First-principles data

According to SevenNet-0 (machine-learned potential), Li<sub>7</sub>HfO<sub>6</sub> (R3) has a lowest optical phonon at the zone centre (negative if imaginary) of 142.6 cm⁻¹.
According to r²SCAN, ScYSi<sub>2</sub>O<sub>7</sub> (C2) has a lowest optical phonon at the zone centre (negative if imaginary) of 124.7 cm⁻¹.
At the EAM (force field) level, FePtNi (Imm2) shows a lowest optical phonon at the zone centre (negative if imaginary) of 110.1 cm⁻¹.
According to GGA-PBEsol, 4H-germanium (+2% biaxial strain in (0001), no Poisson relaxation) has a lowest optical phonon at the zone centre (negative if imaginary) of 46.44 cm⁻¹.
According to GGA-PBE, Sr<sub>2</sub>H<sub>3</sub>I (P-3m1) (uniaxial [1-100] strain of +2%, laterally clamped) has a lowest optical phonon at the zone centre (negative if imaginary) of 61.97 cm⁻¹, a mean electronic relative permittivity of 4.501 and a long-wavelength refractive index (mean over directions) of 2.122.
According to GGA-PBEsol, InAl2P3 (P3m1) (-3.6% biaxial strain in the (0001) plane) has a lowest optical phonon at the zone centre (negative if imaginary) of 58.82 cm⁻¹ and a mean electronic relative permittivity of 9.029.
At the MACE-MPA-0 (machine-learned potential) level, Sn<sub>4</sub>O<sub>7</sub>Te (Pmm2) shows a lowest optical phonon at the zone centre (negative if imaginary) of -28.96 cm⁻¹.
According to PW91, rock-salt lead selenide (+0.8% isotropic strain within the (001) plane) has a lowest optical phonon at the zone centre (negative if imaginary) of 23.87 cm⁻¹.
According to GGA-PBEsol, HfPtSi (F-43m) has a lowest optical phonon at the zone centre (negative if imaginary) of 184.6 cm⁻¹.
According to MACE-MPA-0 (machine-learned potential), Nb<sub>2</sub>AsP (Imm2) (-1% [100] uniaxial strain) has a lowest optical phonon at the zone centre (negative if imaginary) of 128.5 cm⁻¹.
According to GGA-PBEsol, ScIn<sub>2</sub>BN<sub>4</sub> (P3m1) has a lowest optical phonon at the zone centre (negative if imaginary) of -332.6 cm⁻¹.
At the MACE-MPA-0+D3(BJ) (machine-learned potential) level, B<sub>3</sub>P<sub>2</sub>As (I-4m2) (uniaxial [100] strain of +1%, laterally clamped) shows a lowest optical phonon at the zone centre (negative if imaginary) of 190.1 cm⁻¹.
At the MACE-MPA-0 (machine-learned potential) level, PbCaZr<sub>2</sub>O<sub>6</sub> (Cmmm) shows a lowest optical phonon at the zone centre (negative if imaginary) of -112.6 cm⁻¹.
According to PET-OMat-S (machine-learned potential), CaZrGa<sub>2</sub>Si<sub>2</sub> (Imm2) has a lowest optical phonon at the zone centre (negative if imaginary) of -28.33 cm⁻¹.
At the SevenNet-0 (machine-learned potential) level, PdPtSeTe (Pmm2) shows a lowest optical phonon at the zone centre (negative if imaginary) of 53.41 cm⁻¹.
According to revPBE, Rb4PtPdC4 (P-3m1) has a lowest optical phonon at the zone centre (negative if imaginary) of 38.92 cm⁻¹.
According to GGA-PBEsol, wurtzite indium antimonide (shear strain of +0.75% between the [0001] and [11-20] directions) has a lowest optical phonon at the zone centre (negative if imaginary) of 28.35 cm⁻¹.
According to PET-OMat-S (machine-learned potential), Ta<sub>3</sub>Ga (Pm-3n) has a lowest optical phonon at the zone centre (negative if imaginary) of 53.12 cm⁻¹.
At the PET-OMat-S (machine-learned potential) level, Sc2O3 (R-3c) (-3% uniaxial strain along [1-100]) shows a lowest optical phonon at the zone centre (negative if imaginary) of 190.2 cm⁻¹.
At the GGA-PBEsol level, HfZr (P-6m2) (-4.5% biaxial strain in (0001), no Poisson relaxation) shows a lowest optical phonon at the zone centre (negative if imaginary) of 65.70 cm⁻¹.
According to PET-OMat-S (machine-learned potential), ScCr<sub>2</sub> (P6<sub>3</sub>/mmc) has a lowest optical phonon at the zone centre (negative if imaginary) of 114.2 cm⁻¹.
According to EAM (force field), NiPd (P-6m2) has a lowest optical phonon at the zone centre (negative if imaginary) of 98.77 cm⁻¹.
According to GGA-PBEsol, lanthanum oxyselenide (P-3m1) (+0.5% isotropic strain within the (10-10) plane) has a lowest optical phonon at the zone centre (negative if imaginary) of 103.2 cm⁻¹, a mean electronic relative permittivity of 5.737 and a long-wavelength refractive index (mean over directions) of 2.395.
According to SevenNet-l3i5 (machine-learned potential), Mg<sub>3</sub>CdHg<sub>2</sub>Te<sub>6</sub> (Pm) has a lowest optical phonon at the zone centre (negative if imaginary) of 16.19 cm⁻¹.